When NaNi3O6 [C2/m] is calculated with r2SCAN+U shifted to the HSE06 gap, the n (λ = 589 nm, E nearly ⊥ ab) is 2.17, the n (E ∥ b, λ = 589 nm) is 2.88 and the refractive index at 589 nm in a direction 5° from the a axis is 2.88.